Simulation summary

Cr-Ni compound CrNi3 in I4/mmm, No. 139 / PBEsol / volume: 10.6 Å³ per atom